DFT results

When the reaction MoO2Br* + H2 → (MoO2Br·H2)* (with its H-H bond parted) on hydroxylated m-ZrO2(-111) at a bridging OH density of 4.5 per nm², functionalised by O-H* + MoO2Br2 → O-MoO2Br* + HBr (1.33 nm² cell, gas at 10 Pa) is calculated with transition-state theory on HSE06-D3(BJ)//r2SCAN+rVV10 (remark: not checked against measurements; its electronic state is in doubt; with estimated vibrations), the base-10 logarithm of the unimolecular rate constant from the adsorbed state in s⁻¹ at 250 °C is -4.6.
We ran transition-state theory on HSE06-D3(BJ)//r2SCAN+rVV10 on the reaction O-H* + Ru(tmm)(CO)3 → O-Ru(CO)3(tmm·H)* (Ru(tmm)(CO)3 = tricarbonyl(trimethylenemethane)ruthenium) at a full inhibitor layer of phenol (bound by phenol + OH* → C6H5O* + H2O; 4.1 per nm²), less one molecule per cell, on amorphous SiO2 with 4.1 OH per 100 Å² of surface (1.45 nm² cell, gas at 10 Pa) (remark: not checked against measurements; from a constrained structure, not a true saddle; one patch of a glass that a learned potential made; the slab has a lower form; with estimated vibrations) and found that its base-10 logarithm of the unimolecular rate constant from the adsorbed state in s⁻¹ at 250 °C is -7.5.
When the reaction MoH(C5H5)2* + H2 → MoH2(C5H5)* + CpH on β-Si3N4(0001) with 6.0 OH and 6.0 NH per nm², carrying the product of O-H* + MoCp2H2 → O-MoH(C5H5)2* + H2 (1.50 nm² cell, gas at 10 Pa) is calculated with transition-state theory on rev-vdW-DF2//r2SCAN+rVV10 (remark: not checked against measurements; the slab has a lower form; with estimated vibrations), the base-10 logarithm of the unimolecular rate constant from the adsorbed state in s⁻¹ at 250 °C is -8.1.
We ran transition-state theory on rev-vdW-DF2//r2SCAN+rVV10 on the reaction Ru(tmm)(CO)3 → C7H5O3Ru* + H* (by C-H scission; Ru(tmm)(CO)3 = tricarbonyl(trimethylenemethane)ruthenium) at a full inhibitor layer of 1,3-diisopropylimidazol-2-ylidene (bound by IiPr → C9H15N2* + ½ H2; 1.9 per nm²), less one molecule per cell, on bare Ru(0001) (1.57 nm² cell, gas at 10 Pa) (remark: not checked against measurements; other bonds change too; with estimated vibrations) and found that its base-10 logarithm of the unimolecular rate constant from the adsorbed state in s⁻¹ at 250 °C is 11.9.
When the reaction O-H* + Hf(NMe2)4 → O-Hf(NMe2)3* + HNMe2 (Hf(NMe2)4 = tetrakis(dimethylamido)hafnium) at a full inhibitor layer of phenylphosphonic acid (bound by PhPO3H2 + OH* → PC6H5O3* + H* + H2O; 3.3 per nm²), less one molecule per cell, on amorphous HfO2 with 6.7 OH per 100 Å² of surface (1.19 nm² cell, gas at 10 Pa) is calculated with transition-state theory on ωB97M-V//r2SCAN+rVV10 (remark: not checked against measurements; one patch of a glass that a learned potential made; with estimated vibrations), the base-10 logarithm of the unimolecular rate constant from the adsorbed state in s⁻¹ at 250 °C is 6.8.
We ran transition-state theory on optB88-vdW//r2SCAN+rVV10 on the reaction MoCl5 → MoCl5* (between the inhibitors) at a full inhibitor layer of 1,2-ethanedithiol (bound by ethanedithiol → C2H5S2* + ½ H2; 3.4 per nm²) on bare TiN(100) surface (1.78 nm² cell, gas at 10 Pa) (remark: not checked against measurements; from a constrained structure, not a true saddle; its electronic state is in doubt; the adsorbed precursor is ionized, so this holds only at about one per cell; the inhibitors move aside, over an unknown barrier; the reference layer relaxed to a lower form; the top may be a constrained point on the way into the layer; with estimated vibrations) and found that its base-10 logarithm of the unimolecular rate constant from the adsorbed state in s⁻¹ at 400 °C is 8.1.
We ran transition-state theory on optB88-vdW//r2SCAN+rVV10 on the reaction Ru(C5H5)Et(CO)* + H2 → RuHEt(CO)* + CpH on AlN(0001), with NH2 on three in four of the top Al atoms and NH3 on the rest, carrying the product of RuCpEt(CO)2 → Ru(C5H5)Et(CO)* + CO (1.00 nm² cell, gas at 10 Pa) (remark: not checked against measurements; the polar slab has an unscreened field; the precursor's own reaction is doubtful; with estimated vibrations) and found that its base-10 logarithm of the unimolecular rate constant from the adsorbed state in s⁻¹ at 250 °C is 1.5.
When the reaction Ru(dmbd)(CO)3 → C9H9O3Ru* + H* (by C-H scission, on the surface's metal atoms; Ru(dmbd)(CO)3 = tricarbonyl(2,3-dimethylbutadiene)ruthenium) on (2×1)-O/Mo(110) with 1/2 ML of O at 3-fold sites (1.12 nm² cell, gas at 10 Pa) is calculated with transition-state theory on optB88-vdW//r2SCAN+rVV10 (remark: r2SCAN+rVV10 missed its lab check on sticking probabilities; includes a rearrangement of the surface), the base-10 logarithm of the unimolecular rate constant from the adsorbed state in s⁻¹ at 250 °C is -2.5.